First-principles data

Formula, Symmetry, Functional, Remark, Largest atomic magnetic moment [Bohr magnetons], Volume magnetization μ_0M [T], "Lowest energy among non-FM spin configurations, referenced to FM [meV per magnetic atom]"
CrF6Ga2Li, No. 225, r2SCAN+U, the magnetic order is undecided, 2.41, 0.00, 0.0